Computed values

Compound; Symmetry; Theory; Atomic volume [Å³ per atom]
monoclinic CrGa₃Te₆; No. 13; r2SCAN+rVV10; 29.9